DFT results

Q: What does PBE give for the magnesium zirconium oxide Mg₂ZrO₄ [#74]?
A: The theoretical band gap is 3.87 eV.

Task: estimate the HSE06@PBE result for the potassium tantalum oxide K₃TaO₈ [#121] (+1.5% biaxial strain in the (001) plane).
Answer: theoretical band gap 5.61 eV

Task: estimate the PBE result for Ti₂SiGe₃ [#21].
Answer: theoretical band gap 0.00 eV

Task: estimate the rev-vdW-DF2 result for GeSi₆C₇ [#160] (at 3 GPa).
Answer: theoretical band gap 0.00 eV